formula; system; theory; remark; result
Cu(111) with its terrace covered by 1.1 H per nm²; etch step *Cu + *H → CuH(g) (the Cu is an adatom, and takes H from the terrace), A = 0.88 nm² per surface cell; transition-state theory on rev-vdW-DF2//r²SCAN+rVV10; "not checked against measurements; a higher saddle may lie on the way; the products lie above the transition state"; "log10 of the rate constant of crossing the barrier in s⁻¹ (25 °C) 8.8; log10 of the rate constant of crossing the barrier in s⁻¹ (250 °C) 10.3; log10 of the rate constant of crossing the barrier in s⁻¹ (600 °C) 11.1"
clean Ge-terminated Si(001)-(2×1); "reaction P (second layer) + Ge (top layer) → P (top layer) + Ge (second layer) (direct exchange between the top two layers; the two bonded atoms swap places directly, with no adatom or vacancy to help), lateral cell area of 2.36 nm²"; transition-state theory on RPBE//r²SCAN+rVV10; not checked against measurements; "log10 of the rate constant of crossing the barrier in s⁻¹ (400 °C) 1.0; log10 of the rate constant of crossing the barrier in s⁻¹ (600 °C) 3.9; log10 of the rate constant of crossing the barrier in s⁻¹ (800 °C) 5.6; log10 of the rate constant of crossing the barrier in s⁻¹ (1000 °C) 6.8"
H-terminated 4H-SiC(11-20); reaction H* + H* → H2(g) (recombinative desorption) at two bonded surface atoms (Si-H and C-H), lateral cell area of 1.07 nm²; transition-state theory on ωB97M-V//r²SCAN+rVV10; r2SCAN+rVV10 missed its lab check on barriers; "log10 of the rate constant of crossing the barrier in s⁻¹ (1100 °C) 0.5; log10 of the rate constant of crossing the barrier in s⁻¹ (1350 °C) 2.5; log10 of the rate constant of crossing the barrier in s⁻¹ (1600 °C) 4.0"
otherwise hydrogen-terminated Si(110) surface; reaction SiH2Br2(g) → SiH2Br* + Br* (dissociative adsorption) at two bonded surface atoms (bare Si and bare Si), lateral cell size 1.25 nm²; transition-state theory on HSE06-D3(BJ)//r²SCAN+rVV10 with a CCSD(T) cluster correction; r2SCAN+rVV10 missed its lab check on barriers; "log10 of the rate constant of crossing the barrier in s⁻¹ (from the adsorbed state, 800 °C) 11.9; log10 of the rate constant of crossing the barrier in s⁻¹ (from the adsorbed state, 1000 °C) 12.0"